Compound  Functional  Remark  Reaction energy (each species adsorbed separately) [eV]
SiBrCl2* → SiBrCl* + Cl* on the Si-terminated Mo3Si(110) surface  RPBE//rev-vdW-DF2  not checked against measurements  0.16